First-principles data

We ran DFT-HSE06 on K2CuV2O7 (P-421m) and found that its calculated band gap is 3.65 eV. We ran DFT-r2SCAN on Ba1 Ni3 O6 (C2/m, monoclinic) and found that its calculated band gap is 0.68 eV. When As2 Ge2 Li1 (R3̄m, rhombohedral) is calculated with rev-vdW-DF2, the calculated band gap is 0.00 eV. When H4 Mg1 Rb2 (I4/mmm, tetragonal) is calculated with DFT-HSE06, the calculated band gap is 4.28 eV. We ran r2SCANh on O7 Pb1 Ti3 (I4̄m2, tetragonal) and found that its calculated band gap is 2.58 eV. When tungstic oxide (WO₃) (R3m, rhombohedral) is calculated with DFT-HSE06, the calculated band gap is 3.29 eV. Experimentally, WO3 (P21/c) has a band gap of 2.6 eV (n-type). When In1 P1 Se3 Zn3 (R3m, rhombohedral) is calculated with r2SCAN+rVV10, the calculated band gap is 1.36 eV. We ran an optimally tuned hybrid with spin-orbit coupling on chalcopyrite BeSiAs₂ (I4̄2d, tetragonal) and found that its calculated band gap is 1.71 eV. We ran DFT-HSE06 on Hf1 O6 Pt2 (P4₂/mnm, tetragonal) and found that its calculated band gap is 2.14 eV. We ran DFT-r2SCAN on Hf1 N4 Zr5 (C2/m, monoclinic) and found that its calculated band gap is 0.00 eV. We ran HSE06 with spin-orbit coupling on Al1 Cu1 Hg1 Te4 Zn1 (I4̄, tetragonal) and found that its calculated band gap is 1.26 eV. When As1 Sb1 Te3 (C2/m, monoclinic) is calculated with G0W0 with spin-orbit coupling, the calculated band gap is 0.32 eV. We ran DFT-r2SCAN on Al1 B1 Cs2 O8 Ti2 (Pna2₁, orthorhombic) and found that its calculated band gap is 4.55 eV. We ran DFT-HSE06 on B2 Ge1 O5 (C2, monoclinic) and found that its calculated band gap is 6.35 eV. When B3 F5 O2 (P2₁, monoclinic) is calculated with DFT-r2SCAN, the calculated band gap is 9.42 eV. When O7 Ti2 Tl2 (P2₁, monoclinic) is calculated with DFT-r2SCAN, the calculated band gap is 1.61 eV. When Ag3 Ge2 Ir5 Sn6 Ta2 Zr6 (I4̄3m, cubic) is calculated with HSEsol, the calculated band gap is 1.12 eV. We ran DFT-HSE06 on Ag1 Cd1 Li1 Se4 Sn1 (I4̄, tetragonal) and found that its calculated band gap is 1.51 eV. When Cu2SiTe3 (Cc) is calculated with DFT-HSE06, the calculated band gap is 0.87 eV. We ran DFT-r2SCAN on Ca3 N4 Ta2 (P3̄m1, trigonal) and found that its calculated band gap is 0.00 eV. We ran r2SCAN+rVV10 on Dy1 O1 Si3 (P3̄m1, trigonal) (remark: 4f levels left out) and found that its calculated band gap is 0.88 eV. We ran DFT-HSE06 on Ca1 H6 Ru2 (Pnma, orthorhombic) and found that its calculated band gap is 1.76 eV. When KGeNbO5 (Pna21) (start: r²SCAN) is calculated with GW (G0W0@r2SCAN), the calculated band gap is 5.84 eV. We ran TASK on Ge2 K2 O3 (I2₁3, cubic) and found that its calculated band gap is 2.76 eV.